{"formula": "interstitial molecular O2 in amorphous In-Ga-Zn-O with In:Ga:Zn of 2:3:1", "case": "charge -2, as a peroxide ion, with O bonded to In at 2.15 Å, Ga at 2.30 Å, and O bonded to Ga at 1.96 Å, Zn at 2.16 Å", "xc": "r²SCAN", "remark": "a learned potential made the glass", "interatomic distance in the O–O bond [Å]": 1.484, "harmonic frequency of the defect's highest localized mode with the host clamped [cm⁻¹]": 864, "mean Bader atomic charge QB of the specified O atoms [e]": -0.73}
{"formula": "+2 charged peroxide defect (self-trapped holes) in amorphous InGaZnO4 with a low density of 4.75 g cm⁻³", "case": "charge +2, as a peroxide ion, with O bonded to In at 2.11 Å, Zn at 2.23 Å, and O bonded to Zn at 1.92 Å, Zn at 2.08 Å", "xc": "r²SCAN", "remark": "a learned potential made the glass; the holes would rather be in the valence band", "interatomic distance in the O–O bond [Å]": 1.511, "harmonic frequency of the defect's highest localized mode with the host clamped [cm⁻¹]": 842, "mean Bader atomic charge QB of the specified O atoms [e]": -0.69}
{"formula": "an interstitial O2 molecule in amorphous In-Ga-Zn oxide (In:Ga:Zn = 1:1:2)", "case": "charge 0, as a triplet O2 molecule, with O bonded to no metal, and O bonded to no metal", "xc": "r²SCAN", "remark": "a learned potential made the glass", "interatomic distance in the O–O bond [Å]": 1.212, "harmonic frequency of the defect's highest localized mode with the host clamped [cm⁻¹]": 1528, "mean Bader atomic charge QB of the specified O atoms [e]": -0.07}
{"formula": "self-trapped holes (a peroxide at charge +2) in amorphous In-Ga-Zn oxide (In:Ga:Zn = 3:2:1)", "case": "charge +2, as a peroxide ion, with O bonded to Ga at 1.91 Å, In at 2.39 Å, and O bonded to In at 2.27 Å, In at 2.53 Å, In at 2.54 Å", "xc": "r²SCAN", "remark": "a learned potential made the glass; the holes would rather be in the valence band", "interatomic distance in the O–O bond [Å]": 1.504, "harmonic frequency of the defect's highest localized mode with the host clamped [cm⁻¹]": 811, "mean Bader atomic charge QB of the specified O atoms [e]": -0.71}
{"formula": "self-trapped holes (a peroxide at charge +2) in amorphous In-Zn oxide (In:Zn = 1:1)", "case": "charge +2, as a peroxide ion, with O bonded to Zn at 2.10 Å, In at 2.16 Å, In at 2.30 Å, and O bonded to Zn at 2.03 Å, Zn at 2.07 Å", "xc": "r²SCAN", "remark": "a learned potential made the glass", "interatomic distance in the O–O bond [Å]": 1.499, "harmonic frequency of the defect's highest localized mode with the host clamped [cm⁻¹]": 836, "mean Bader atomic charge QB of the specified O atoms [e]": -0.71}
{"formula": "interstitial molecular O2 in amorphous In-Ga-Zn-O with In:Ga:Zn of 5:1:6", "case": "charge -1, as a superoxide ion, with O bonded to Zn at 2.25 Å, Zn at 2.49 Å, and O bonded to Zn at 2.13 Å, Zn at 2.39 Å", "xc": "r²SCAN", "remark": "a learned potential made the glass", "interatomic distance in the O–O bond [Å]": 1.342, "harmonic frequency of the defect's highest localized mode with the host clamped [cm⁻¹]": 1111, "mean Bader atomic charge QB of the specified O atoms [e]": -0.44}
{"formula": "interstitial molecular O2 in amorphous In-Ga-Zn-O with In:Ga:Zn of 3:1:2", "case": "charge 0, as a triplet O2 molecule, with O bonded to In at 2.59 Å, and O bonded to no metal", "xc": "r²SCAN", "remark": "a learned potential made the glass", "interatomic distance in the O–O bond [Å]": 1.213, "harmonic frequency of the defect's highest localized mode with the host clamped [cm⁻¹]": 1503, "mean Bader atomic charge QB of the specified O atoms [e]": -0.08}
{"formula": "interstitial O2 in amorphous In-Zn-O (In:Zn = 1:5)", "case": "charge -1, as a superoxide ion, with O bonded to Zn at 2.11 Å, Zn at 2.12 Å, and O bonded to Zn at 2.22 Å", "xc": "r²SCAN", "remark": "a learned potential made the glass", "interatomic distance in the O–O bond [Å]": 1.337, "harmonic frequency of the defect's highest localized mode with the host clamped [cm⁻¹]": 1101, "mean Bader atomic charge QB of the specified O atoms [e]": -0.45}
{"formula": "an interstitial O2 molecule in amorphous In-Zn oxide (In:Zn = 2:1)", "case": "charge -1, as a superoxide ion, with O bonded to In at 2.36 Å, Zn at 2.41 Å, and O bonded to Zn at 2.30 Å, In at 2.35 Å, Zn at 2.48 Å", "xc": "r²SCAN", "remark": "a learned potential made the glass", "interatomic distance in the O–O bond [Å]": 1.337, "harmonic frequency of the defect's highest localized mode with the host clamped [cm⁻¹]": 1080, "mean Bader atomic charge QB of the specified O atoms [e]": -0.43}
{"formula": "interstitial O2 in amorphous In-Ga-O (In:Ga = 1:2)", "case": "charge -1, as a superoxide ion, with O bonded to no metal, and O bonded to Ga at 2.02 Å", "xc": "r²SCAN", "remark": "a learned potential made the glass", "interatomic distance in the O–O bond [Å]": 1.322, "harmonic frequency of the defect's highest localized mode with the host clamped [cm⁻¹]": 1172, "mean Bader atomic charge QB of the specified O atoms [e]": -0.41}
{"formula": "self-localized holes in the peroxide configuration (q = +2) in an amorphous In-Zn-O network with 1 In to every 2 Zn", "case": "charge +2, as a peroxide ion, with O bonded to Zn at 2.08 Å, Zn at 2.20 Å, Zn at 2.22 Å, and O bonded to Zn at 2.16 Å, In at 2.22 Å", "xc": "r²SCAN", "remark": "a learned potential made the glass; the holes would rather be in the valence band", "interatomic distance in the O–O bond [Å]": 1.509, "harmonic frequency of the defect's highest localized mode with the host clamped [cm⁻¹]": 782, "mean Bader atomic charge QB of the specified O atoms [e]": -0.70}
{"formula": "O_i in a-In-Ga-Zn-O (In:Ga:Zn = 1:3:2)", "case": "charge 0, as a peroxide ion, with O bonded to Ga at 1.92 Å, Zn at 2.12 Å, and O bonded to Ga at 1.89 Å, Zn at 2.00 Å", "xc": "r²SCAN", "remark": "a learned potential made the glass", "interatomic distance in the O–O bond [Å]": 1.493, "harmonic frequency of the defect's highest localized mode with the host clamped [cm⁻¹]": 871, "mean Bader atomic charge QB of the specified O atoms [e]": -0.71}
{"formula": "interstitial O in amorphous Ga-Zn-O with an Ga/Zn atomic ratio of 1/5", "case": "charge 0, as a peroxide ion, with O bonded to Zn at 1.97 Å, Zn at 2.26 Å, Zn at 2.31 Å, Zn at 2.35 Å, and O bonded to Zn at 2.01 Å, Zn at 2.16 Å", "xc": "r²SCAN", "remark": "a learned potential made the glass", "interatomic distance in the O–O bond [Å]": 1.523, "harmonic frequency of the defect's highest localized mode with the host clamped [cm⁻¹]": 807, "mean Bader atomic charge QB of the specified O atoms [e]": -0.71}
{"formula": "self-localized holes in the peroxide configuration (q = +2) in an amorphous In-Zn-O network with 5 In to every 1 Zn", "case": "charge +2, as a peroxide ion, with O bonded to Zn at 1.97 Å, In at 2.21 Å, In at 2.54 Å, and O bonded to In at 2.13 Å, In at 2.18 Å", "xc": "r²SCAN", "remark": "a learned potential made the glass; the holes would rather be in the valence band", "interatomic distance in the O–O bond [Å]": 1.479, "harmonic frequency of the defect's highest localized mode with the host clamped [cm⁻¹]": 892, "mean Bader atomic charge QB of the specified O atoms [e]": -0.71}
{"formula": "O_i in a-In-Ga-Zn-O (In:Ga:Zn = 2:1:2)", "case": "charge 0, as a peroxide ion, with O bonded to Ga at 1.93 Å, In at 2.32 Å, In at 2.50 Å, and O bonded to Ga at 1.99 Å, Zn at 2.05 Å", "xc": "r²SCAN", "remark": "a learned potential made the glass", "interatomic distance in the O–O bond [Å]": 1.488, "harmonic frequency of the defect's highest localized mode with the host clamped [cm⁻¹]": 860, "mean Bader atomic charge QB of the specified O atoms [e]": -0.71}
{"formula": "O_i in a-In-Ga-Zn-O (In:Ga:Zn = 1:1:4)", "case": "charge 0, as a peroxide ion, with O bonded to Zn at 2.09 Å, Zn at 2.48 Å, In at 2.58 Å, and O bonded to Zn at 2.07 Å, In at 2.20 Å, In at 2.23 Å", "xc": "r²SCAN", "remark": "a learned potential made the glass", "interatomic distance in the O–O bond [Å]": 1.489, "harmonic frequency of the defect's highest localized mode with the host clamped [cm⁻¹]": 814, "mean Bader atomic charge QB of the specified O atoms [e]": -0.71}
{"formula": "interstitial molecular O2 in amorphous In-Ga-Zn-O with In:Ga:Zn of 3:1:1", "case": "charge 0, as a triplet O2 molecule, with O bonded to no metal, and O bonded to no metal", "xc": "r²SCAN", "remark": "a learned potential made the glass", "interatomic distance in the O–O bond [Å]": 1.209, "harmonic frequency of the defect's highest localized mode with the host clamped [cm⁻¹]": 1560, "mean Bader atomic charge QB of the specified O atoms [e]": -0.06}
{"formula": "interstitial O in amorphous In-Ga oxide (In:Ga = 1:5)", "case": "charge 0, as a peroxide ion, with O bonded to Ga at 1.95 Å, Ga at 1.98 Å, and O bonded to Ga at 1.92 Å, In at 2.58 Å", "xc": "r²SCAN", "remark": "a learned potential made the glass", "interatomic distance in the O–O bond [Å]": 1.452, "harmonic frequency of the defect's highest localized mode with the host clamped [cm⁻¹]": 950, "mean Bader atomic charge QB of the specified O atoms [e]": -0.70}
{"formula": "interstitial O2 in amorphous In-Ga-O (In:Ga = 1:1)", "case": "charge -2, as a peroxide ion, with O bonded to Ga at 1.89 Å, and O bonded to In at 2.17 Å, In at 2.23 Å", "xc": "r²SCAN", "remark": "a learned potential made the glass", "interatomic distance in the O–O bond [Å]": 1.490, "harmonic frequency of the defect's highest localized mode with the host clamped [cm⁻¹]": 874, "mean Bader atomic charge QB of the specified O atoms [e]": -0.71}
{"formula": "interstitial O in amorphous In-Zn-O with an In/Zn atomic ratio of 1/3", "case": "charge 0, as a peroxide ion, with O bonded to Zn at 2.07 Å, In at 2.28 Å, In at 2.41 Å, and O bonded to Zn at 2.05 Å, Zn at 2.10 Å, In at 2.22 Å", "xc": "r²SCAN", "remark": "a learned potential made the glass", "interatomic distance in the O–O bond [Å]": 1.510, "harmonic frequency of the defect's highest localized mode with the host clamped [cm⁻¹]": 827, "mean Bader atomic charge QB of the specified O atoms [e]": -0.71}
{"formula": "self-localized holes in the peroxide configuration (q = +2) in an amorphous Ga-Zn-O network with 5 Ga to every 1 Zn", "case": "charge +2, as a peroxide ion, with O bonded to Ga at 1.99 Å, Zn at 2.02 Å, and O bonded to Ga at 1.89 Å, Zn at 1.94 Å", "xc": "r²SCAN", "remark": "a learned potential made the glass; the holes would rather be in the valence band", "interatomic distance in the O–O bond [Å]": 1.528, "harmonic frequency of the defect's highest localized mode with the host clamped [cm⁻¹]": 827, "mean Bader atomic charge QB of the specified O atoms [e]": -0.72}
{"formula": "O_i in a-In-Ga-Zn-O (In:Ga:Zn = 10:1:1)", "case": "charge 0, as a peroxide ion, with O bonded to Ga at 1.87 Å, In at 2.24 Å, and O bonded to In at 2.21 Å, In at 2.30 Å", "xc": "r²SCAN", "remark": "a learned potential made the glass", "interatomic distance in the O–O bond [Å]": 1.461, "harmonic frequency of the defect's highest localized mode with the host clamped [cm⁻¹]": 940, "mean Bader atomic charge QB of the specified O atoms [e]": -0.71}
{"formula": "self-localized holes in the peroxide configuration (q = +2) in an amorphous In-Ga-O network with 2 In to every 1 Ga", "case": "charge +2, as a peroxide ion, with O bonded to In at 2.13 Å, In at 2.21 Å, and O bonded to In at 2.14 Å, In at 2.24 Å", "xc": "r²SCAN", "remark": "a learned potential made the glass", "interatomic distance in the O–O bond [Å]": 1.485, "harmonic frequency of the defect's highest localized mode with the host clamped [cm⁻¹]": 877, "mean Bader atomic charge QB of the specified O atoms [e]": -0.71}
{"formula": "O_i in a-In-Ga-Zn-O (In:Ga:Zn = 1:2:1)", "case": "charge 0, as a peroxide ion, with O bonded to Zn at 2.03 Å, In at 2.17 Å, and O bonded to In at 2.18 Å, In at 2.25 Å, In at 2.52 Å", "xc": "r²SCAN", "remark": "a learned potential made the glass", "interatomic distance in the O–O bond [Å]": 1.528, "harmonic frequency of the defect's highest localized mode with the host clamped [cm⁻¹]": 814, "mean Bader atomic charge QB of the specified O atoms [e]": -0.72}